Computed values

Task: estimate the HSE06 ΔSCF on r²SCAN+rVV10 geometries result for a surface Ga atom (bonded to 4 O; 4.6 Å below the adsorbate-free surface's top heavy atom) beside the adsorbed product of the step O-H* + O-Mg(C5H5)* → (O)2Mg* + CpH (earlier: MgCp2 binds at O-H and loses Cp as CpH) on a-InGaZnO4 (6.9 OH/nm²) (θ = 0.86 nm⁻²) (remark: its lab check passed, but had no case like this; one small patch, and a learned potential made the glass; the surface is metastable, as it has a lower form; its calibration, in a metal, may not carry over; the product may have lower forms).
Answer: Ga 2p3/2 core-level binding energy (CLBE, from the surface's pre-adsorption vacuum level, aligned to one measured peak) 1121.94 eV

Q: What does HSE06 ΔSCF on r²SCAN+rVV10 geometries give for a Ga atom (in CH3Ga; bonded to C, and to 3 O of the surface) of reacted GaMe3 (split into CH3Ga (on O) and 2 × CH3 (on Al)) on Al2O3(0001) (α phase, clean surface) (θ = 0.73 nm⁻²) (remark: its lab check passed, but had no case like this; its calibration, in a metal, may not carry over; other products may be lower)?
A: The Ga 2p3/2 core-level binding energy (CLBE, from the surface's pre-adsorption vacuum level, aligned to one measured peak) is 1122.97 eV.

Task: estimate the r²SCAN ΔSCF on r²SCAN+rVV10 geometries result for GaN(0001) with its top Ga layer fully capped by NH2 and NH3 in a 3:1 ratio (remark: its lab check passed, but had no case like this; the slab has an unscreened polarization field; its calibration, in a metal, may not carry over).
Answer: interior Ga 2p3/2 BE (depth ≈ 6 Å, vs. E_vac, one-point calibration to experiment) 1120.94 eV

Task: estimate the r²SCAN ΔSCF on r²SCAN+rVV10 geometries result for a surface Ga atom (bonded to 4 O; 0.4 Å below the surface's top heavy atom; one of 4 alike) of bare β-Ga2O3 (010) surface (remark: its lab check passed, but had no case like this; the surface is metastable, as it has a lower form; its calibration, in a metal, may not carry over).
Answer: Ga 2p3/2 binding energy (referenced to the vacuum level, calibrated to one measured line) 1123.31 eV

Q: What does PBEsol ΔSCF on r²SCAN+rVV10 geometries give for a Ga atom (bonded to 3 Cl, and to Si of the surface) of intact adsorbed GaCl3 on unpassivated silicon (100) in the p(2×2) tilted-dimer structure (θ = 0.85 nm⁻²) (remark: its lab check passed, but had no case like this; partly dissociated, with a bond stretched by over 18%; its calibration, in a metal, may not carry over; at best metastable, as a reacted form is lower; less sure, as electrons probably drifted into a level that the hole pulls down)?
A: The Ga 2p3/2 core-level binding energy (CLBE, from the surface's pre-adsorption vacuum level, aligned to one measured peak) is 1123.05 eV.

Q: What does r²SCAN ΔSCF on r²SCAN+rVV10 geometries give for a surface Ga atom (bonded to 3 As, and to O of the adsorbate; 0.5 Å below the adsorbate-free surface's top heavy atom) beside intact adsorbed acetic acid on pristine GaAs(110) (θ = 0.74 nm⁻²) (remark: its lab check passed, but had no case like this; its calibration, in a metal, may not carry over)?
A: The Ga 2p3/2 core-level binding energy (CLBE, from the surface's pre-adsorption vacuum level, aligned to one measured peak) is 1122.01 eV.

Q: What does PBEsol ΔSCF on r²SCAN+rVV10 geometries give for a Ga atom (bonded to 3 C) of intact adsorbed GaMe3 on bare Ir(111) slab (θ = 0.98 nm⁻²) (remark: its lab check passed, but had no case like this; its calibration, in a metal, may not carry over; at best metastable, as a reacted form is lower; a charge-transfer final state, so the main line may lie higher)?
A: The Ga 2p3/2 core-level binding energy (CLBE, Fermi-level reference, aligned to one measured peak) is 1116.97 eV.

Task: estimate the RPBE ΔSCF on r²SCAN+rVV10 geometries result for a Ga atom (in C2H6Ga; bonded to 2 C, and to 2 Ni of the surface) of reacted GaMe3 (split into C2H6Ga (on Ni) and CH3 (on Al and Ni)) on bare NiAl(110) (coverage 1.08 per nm²) (remark: its lab check passed, but had no case like this; its calibration, in a metal, may not carry over; other products may be lower).
Answer: Ga 2p3/2 core-level binding energy (CLBE, Fermi-level reference, aligned to one measured peak) 1116.15 eV

Task: estimate the PBEsol ΔSCF on r²SCAN+rVV10 geometries result for a Ga atom (in C2H5Ga; bonded to C, and to 2 O of the surface) of the adsorbed product of the step O-H* + O-GaEt2* → (O)2GaEt* + C2H6 (earlier: GaEt3 binds at O-H and loses Et as C2H6) on a-SiO2 (4.1 OH/nm²) (θ = 0.69 nm⁻²) (remark: its lab check passed, but had no case like this; one small patch, and a learned potential made the glass; the surface is metastable, as it has a lower form; its calibration, in a metal, may not carry over; the product may have lower forms).
Answer: Ga 2p3/2 core-level binding energy (CLBE, from the surface's pre-adsorption vacuum level, aligned to one measured peak) 1124.14 eV

Task: estimate the r²SCAN ΔSCF on r²SCAN+rVV10 geometries result for a Ga atom (in C2H6Ga; bonded to 2 C, and to P of the surface) of reacted GaMe3 (split into C2H6Ga (on P) and CH3 (on In)) on pristine InP(110) (θ = 0.68 nm⁻²) (remark: its lab check passed, but had no case like this; its calibration, in a metal, may not carry over; other products may be lower).
Answer: Ga 2p3/2 core-level binding energy (CLBE, from the surface's pre-adsorption vacuum level, aligned to one measured peak) 1122.43 eV